We ran r2SCAN+D3(BJ) on FeBr$_{4}$ (I$\bar{4}$2m) and found that its magnetization M is 0.80 μB per atom.

We ran rVV10 on GaBNSb (Cmm2) and found that its ρ$_{calc}$ is 4.775 g/cm^3, its average nearest-neighbor distance is 1.760 Å, its lattice parameter a is 3.625 Å, its lattice parameter b is 6.757 Å, its cell parameter along the c axis is 6.142 Å and its avg. NN distance at the Sb site (2 neighbors) is 2.214 Å.

When RaSb2O6 (P-31m) is calculated with hybrid DFT (HSE06), the formation enthalpy is -1.94 eV atom⁻¹.

When ZnGa2SnO6 (R3) (+1% uniaxial strain along [11-20]) is calculated with DFT (r2SCAN), the electron effective mass m* is 0.23 m_0.